Simulation summary

the dissociation of adsorbed (CH3)3CNH2 into adsorbed CH3C(CH2)(CH3)NH2 and H on Ru(0001) at an EtCp precoverage of 1.9 nm⁻² (in-plane cell area 1.59 nm²) was studied in RPBE//rev-vdW-DF2 (remark: the clean surface's cell may differ in width), where its TS energy shift, covered minus clean surface, gas-referenced equals 0.54 eV.